DFT results

r2SCAN meta-GGA predicts that an interstitial F atom (F_i) in titanium carbide (Fm-3m, #225) (F kicks out one C and occupies its site, HF and H2 partial pressures of 1 bar each, neglecting compound formation) (remark: not checked against measurements) has a base-10 logarithm of the solid solubility of fluorine at 100 °C in atoms per matrix atom of -29.2, a base-10 logarithm of the solid solubility of fluorine at 400 °C in atoms per matrix atom of -17.9 and a base-10 logarithm of the solid solubility of fluorine at 800 °C in atoms per matrix atom of -12.6.

r2SCAN meta-GGA gives an interstitial F atom (F_i) in iridium monosilicide (Pnma, #62) (F kicks out one Si and occupies its site, F2 partial pressure of 1 bar, neglecting compound formation) (remark: not checked against measurements) a base-10 logarithm of the solid solubility of fluorine at 100 °C in atoms per matrix atom of -11.0, a base-10 logarithm of the solid solubility of fluorine at 400 °C in atoms per matrix atom of -8.0 and a base-10 logarithm of the solid solubility of fluorine at 800 °C in atoms per matrix atom of -6.6.